Computed values

[r2SCAN meta-GGA] CrLaO4 in P2_1/c, no. 14, N at the O position (site 1 of 4), 1 in every 16 substituted: calculated widest gap near the Fermi level = 1.663 eV, calculated gap between filled and empty levels = 0.308 eV
[DFT (PBEsol)] CdSe in P4_2/mnm, no. 136, (1 0 0) surface plane, film 11.1 angstroms in thickness: ionization energy = 5.73 eV; vs expt.: CdSe (phase not stated): ionisation energy 6.62 eV (photothreshold)